Compound	Space group	System	Method	Vacuum work function [eV]
IrPt (10-11)	R-3m	d_slab = 7.1 Å	r²SCAN	5.5